When trigonal Ba3ZnTaNbO9 (space group P3m1, No. 156) (lattice parameters set to Sr3ZnTaNbO9 values) is calculated with GW (G₀W₀@r²SCAN), the theoretical E_g is 4.94 eV.

When tetragonal V6Zn2N (space group P4/mmm, No. 123) (lattice parameters set to Ni6Zn2N values) is calculated with DFT (r2SCAN), the theoretical E_g is 0.00 eV.

We ran hybrid DFT (HSE06) on orthorhombic SrCuCrS3 (space group Cmcm, No. 63) (magnetic moments in a 120° spiral) and found that its net magnetization is 0.00 μB per atom.

We ran MACE-MPA-0 (machine-learned potential) on NbMnIrAl (space group F-43m) and found that its G_Hill is 69.61 GPa, its modulus of elasticity (Hill average) is 185.1 GPa, its C11 is 227.8 GPa, its C12 is 158.0 GPa, its C44 is 110.2 GPa and its Poisson's ratio ν_H in the Hill approximation is 0.330.

When rhombohedral Sn2Cd3Se2Te3 (space group R-3m, No. 166) is calculated with PET-OMat-S (machine-learned potential), the formation energy is -0.35 eV/atom.

We ran r²SCAN+rVV10 on BaFeS2O8 (space group P-3m1) (+1.5% uniaxial strain along [0001]) and found that its largest atomic spin magnetic moment is 3.611 μ_B.

We ran DFT-LDA on tetragonal B2SbAs (space group P-4m2, No. 115) and found that its direction-averaged hole mass m_h (harmonic mean) is 0.237 m_0.

When orthorhombic LiH2OCl (space group Pmma, No. 51) is calculated with hybrid DFT (HSE06), the theoretical E_g^dir is 6.900 eV.

We ran DD-RSH-CAM on monoclinic H8NC3Cl (space group P2_1/c, No. 14) (uniaxially strained by +2.4% along [010], zero transverse strain) and found that its theoretical E_g is 9.32 eV.

We ran evGW0@PBEsol on monoclinic PbN3I (space group P2_1/m, No. 11) and found that its theoretical E_g is 3.35 eV.

We ran r²SCAN+rVV10+SOC on 1T-TiSeS (space group P3m1, No. 156) and found that its density of states N(E) averaged over approximately E_F ± 0.2 eV is 0.179 states/eV per atom.

When orthorhombic SnO (space group Cmce, No. 64) is calculated with rev-vdW-DF2, the m_e* is 0.30 m_0.